r²SCAN run on CdHgIr2O6 in Amm2 (remark: doubtful: it includes the strain energy of another functional's geometry) finished: energy of mixing from CdIrO3 and HgIrO3 in the Cmcm structure = 3.947 meV/atom